[r²SCAN+rVV10] clean Rh(111), I atom (in I3Ti; bonded to Ti, and to 3 Rh of the surface; one of 2 alike) of reacted TiI4 (split into I3Ti (on Rh) and I (on Rh)), coverage 1.01 per nm² (remark: other products may be lower): I–Ti bond length = 3.01 Å, shortest I–Rh_surf bond distance = 2.68 Å, maximum I–Rh bond distance to the substrate = 2.88 Å, vertical distance above the highest heavy atom of the adsorbate-free surface = 2.3 Å